With r²SCAN+rVV10, we obtain for the (110) surface of CuGaSi2P4 (I-42m) (remark: may be polar) a surface energy γ of 1.17 J/m².
Calculations on the (100) face of sodium indium oxide (Na$_{4}$InO) (F-43m, cubic) with r2SCAN yield a surface energy γ of 0.22 J/m².
With r2SCAN, we obtain for Tl8Al4Si2Te3Se11 (P1) a theoretical E$_{gap}$ of 1.73 eV.
With r2SCAN, we obtain for calcium gadolinium yttrium nitride (CaGd$_{5}$Y$_{2}$N$_{8}$) (I4/mmm, tetragonal) a largest site-resolved magnetic moment of 6.90 μ_B, a magnetic polarization J of 1.64 T, an absolute value of the spin polarization at E$_{F}$ of 100 % and an E(lowest non-FM order) − E(FM) of 23 meV per magnetic atom.
Calculations on K$_{2}$Ni$_{2}$Si$_{2}$O$_{7}$ (P-31m, trigonal) with r²SCAN+U yield a formation energy per atom of -2.30 eV per atom.
With r2SCAN, we obtain for the (100) face of ZnBeGeSiN$_{4}$ (Pc, monoclinic) a surface energy γ of 2.16 J/m².
With r2SCAN, we obtain for intermetallic La$_{4}$Ni$_{3}$Au (Pmm2, orthorhombic) a mean atomic volume of 24.0 Å³/atom.
With r2SCAN, we obtain for lanthanum nickel bismuth selenide (La$_{12}$NiBi$_{6}$Se$_{5}$) (C2/m, monoclinic) a modulus of rigidity of 32 GPa and an E-modulus of 81 GPa.
Calculations on GeSiO$_{4}$ (P3$_{1}$21, trigonal) with r2SCAN yield a mean atomic volume of 13.0 Å³/atom.
With r²SCAN+rVV10, we obtain for barium bismuth oxide (Ba$_{3}$Bi$_{2}$O) (Cmcm, orthorhombic) a K$_{0}$ of 33 GPa.
With r2SCAN, we obtain for intermetallic Hf$_{2}$NbOs$_{4}$Ga (P4/mmm, tetragonal) a modulus of rigidity of 130 GPa and an E-modulus of 333 GPa.
Calculations on In2GaTe3 (P-3m1) with the study of doping limits (r²SCAN+rVV10, against HSE06's band edges) yield a p-type pinning level E$_{pin}$ − E$_{VBM}$ of -0.91 eV and an n-type doping limit below the conduction band minimum of -0.48 eV.
With r²SCAN+rVV10, we obtain for Na$_{2}$SbOF$_{5}$ (Pmn2$_{1}$, orthorhombic) a density of 3.71 g/cc, a formation energy with respect to competing phases of 58 meV per atom and a cohesive energy per atom of 3.97 eV per atom.
With r²SCAN+U, we obtain for iron oxide (Fe$_{2}$O$_{3}$) (Imma, orthorhombic) a largest site-resolved magnetic moment of 3.97 μ_B, a magnetic polarization J of 0.53 T and an E(lowest non-FM order) − E(FM) of -279 meV per magnetic atom. In the lab, Fe2O3 (α, corundum, R-3c) shows an ordered moment of 5 μB (for Fe). In the lab, Fe2O3 (γ) shows a saturation magnetisation of 0.503 T.
With r2SCAN, we obtain for lithium beryllium oxide (Li$_{6}$Be$_{2}$O$_{5}$) (P-1, triclinic) an ε$_{∞}$ (r2SCAN) of 2.60.
With r2SCAN, we obtain for aluminum tantalum nitride (Al$_{3}$TaN$_{4}$) (P6$_{3}$/mmc, hexagonal) a r2SCAN full-QHA average linear CTE at room temperature of 6.5 10⁻⁶/K, a percentage of the positive CTE contribution offset by negative-Grüneisen modes at room temperature (r2SCAN) of 0.00 %, a min. directional CLTE (r2SCAN, 300 K) of 6.1 10⁻⁶/K and a largest principal value of the r²SCAN thermal expansion tensor at room temperature of 7.0 10⁻⁶/K.